a free-standing ZrO2 slab (parent phase: non-polar orthorhombic Pbcn, orientation: (111), cation layers: 5) (O exchanged for NH on both surfaces at 2 per 48 Å² each, indexed to lattice parameters 5.0, 5.6 and 5.2 Å) was studied in one-shot HSE06 on r2SCAN+rVV10 orbitals and geometries (remark: not checked against measurements), where its energy of the crystal that it was cut from relative to the bulk monoclinic (P21/c) phase equals 108.6 meV per cation. Within PBEsol on r2SCAN+rVV10 geometries, an unsupported 12-cation-layer HfO2 (100) slab cleaved from the tetragonal P42/nmc phase (orientation given in the axes of a 3.6 × 3.6 × 5.2 Å cell, both faces clean) (remark: not checked against measurements) is found to have an energy of the crystal that it was cut from relative to the bulk monoclinic (P21/c) phase of 134.8 meV per cation. Within r2SCAN+rVV10, a substrate-free Hf0.5Zr0.5O2 film with a thickness of 8 cation layers, cut parallel to the (001) plane of the polar Pca21 crystal (polar axis ∥ c, alternating Hf/Zr planes, 2 H2O added per face per 26 Å², +/− faces from as-cut P) (remark: not checked against measurements) is found to have an energy of the crystal that it was cut from relative to the bulk monoclinic (P21/c) phase of 39.3 meV per cation.